Calculated properties

At the phonons alone in PBEsol, at 300 K level, GaRe in No. 194 shows an electron mean free path at 300 K of 5.4 nm.
According to phonons alone in PBEsol, at 300 K, WMo3C4 in P-6m2 has an electron mean free path at 300 K of 22.9 nm.
According to phonons alone in r2SCAN, at 300 K, Y3SnB in Pm-3m has an electron mean free path at 300 K of 8.7 nm.
At the phonons alone in PBEsol, at 300 K level, antiperovskite InLu3N shows an electron mean free path at 300 K of 10.6 nm.
According to phonons alone in PBEsol, at 300 K, Zn2KAs2 in No. 139 has an electron mean free path at 300 K of 6.4 nm.
At the phonons alone in PBEsol, at 300 K level, Ir2ZrMg in No. 225 shows an electron mean free path at 300 K of 88.5 nm.
According to phonons alone in PBEsol, at 300 K, WTiC2 in No. 194 has an electron mean free path at 300 K of 20.5 nm.
According to phonons alone in PBEsol, at 300 K, Al2CuMg in No. 63 has an electron mean free path at 300 K of 22.4 nm.
According to phonons alone in PBEsol, at 300 K, K3H in No. 164 has an electron mean free path at 300 K of 30.1 nm.
At the phonons alone in PBEsol, at 300 K level, ScRhPd4H4 in Cmmm shows an electron mean free path at 300 K of 7.3 nm.
At the phonons alone in PBEsol, at 300 K level, TiHfN in No. 65 shows an electron mean free path at 300 K of 5.8 nm.
At the phonons alone in PBEsol, at 300 K level, fluorite-type lanthanum dihydride shows an electron mean free path at 300 K of 10.8 nm.
At the phonons alone in PBEsol, at 300 K level, BaCaAu2 in Pmmn shows an electron mean free path at 300 K of 9.4 nm.
According to phonons alone in PBEsol, at 300 K, Ta2Se in P4/nmm has an electron mean free path at 300 K of 3.7 nm.
According to phonons alone in PBEsol, at 300 K, Cu2NaP2 in No. 139 has an electron mean free path at 300 K of 17.7 nm.
At the phonons alone in PBEsol, at 300 K level, SrNiAsH2 in P-6m2 shows an electron mean free path at 300 K of 8.7 nm.
According to phonons alone in PBEsol, at 300 K, Rh2Ru2Li in No. 166 has an electron mean free path at 300 K of 9.3 nm.
According to phonons alone in PBEsol, at 300 K, Al2Zn2AgIr3 in No. 123 has an electron mean free path at 300 K of 27.6 nm.
At the phonons alone in PBEsol, at 300 K level, WC-type niobium nitride shows an electron mean free path at 300 K of 21.0 nm.
At the phonons alone in PBEsol, at 300 K level, Th2IrN2 in I4/mmm shows an electron mean free path at 300 K of 13.9 nm.
According to phonons alone in PBEsol, at 300 K, Cu4KRbSi2 in No. 187 has an electron mean free path at 300 K of 8.2 nm.
According to phonons alone in PBEsol, at 300 K, CdK5P in No. 187 has an electron mean free path at 300 K of 20.7 nm.
At the phonons alone in PBEsol, at 300 K level, NaSrAu2P2 in P-3m1 shows an electron mean free path at 300 K of 16.5 nm.
According to phonons alone in PBEsol, at 300 K, Mg3N in No. 194 has an electron mean free path at 300 K of 12.1 nm.
According to phonons alone in r2SCAN, at 300 K, ZrHfSc2Sb2 in No. 115 has an electron mean free path at 300 K of 3.7 nm.
At the phonons alone in PBEsol, at 300 K level, W2TiC3 in No. 160 shows an electron mean free path at 300 K of 20.9 nm.
According to phonons alone in PBEsol, at 300 K, GaRuMgLi in No. 216 has an electron mean free path at 300 K of 11.4 nm.
According to phonons alone in PBEsol, at 300 K, CaCu in Cmcm has an electron mean free path at 300 K of 16.3 nm.
According to phonons alone in PBEsol, at 300 K, GaRu2LaGe in No. 107 has an electron mean free path at 300 K of 6.7 nm.
According to phonons alone in PBEsol, at 300 K, ZnZrHfN in No. 63 has an electron mean free path at 300 K of 4.0 nm.
At the phonons alone in PBEsol, at 300 K level, TlPd5CsTe2 in No. 123 shows an electron mean free path at 300 K of 7.6 nm.
According to phonons alone in PBEsol, at 300 K, YIrC2 in Amm2 has an electron mean free path at 300 K of 7.0 nm.